Computed values

Task: estimate the HSE06 hybrid DFT result for the (Zr_Hf–N_O) defect complex in m-hafnium oxide (charge +2, spin 1/2, on the O site with 3 Hf at a mean 2.08 Å, about C1 symmetry, nucleus: Hf with 7 O at 2.03 to 2.26 Å, 3.1 Å from the atom with the most spin) (remark: the isotropic part lacks core polarization).
Answer: isotropic hyperfine coupling constant of ¹⁷⁷Hf 25.2 MHz and ¹⁷⁷Hf anisotropic hyperfine parameter b (A∥ = a + 2b) 2.63 MHz

Task: estimate the DD-PBE0 on HSE06 geometries result for the (Ti_Hf–F_O) defect complex in HZO in No. 7 (polar orthorhombic phase, Hf and Zr in alternate (001) planes, charge -1, spin 1, on the O site with 2 Hf and 1 Zr at a mean 2.11 Å, about C1 symmetry, nucleus: Hf with 7 O at 2.06 to 2.29 Å, 3.5 Å from the atom with the most spin) (remark: hardly checked against measurements for such a metal; the isotropic part lacks core polarization).
Answer: isotropic hyperfine coupling constant of ¹⁷⁷Hf 3.01 MHz and ¹⁷⁷Hf anisotropic hyperfine parameter b (A∥ = a + 2b) 0.13 MHz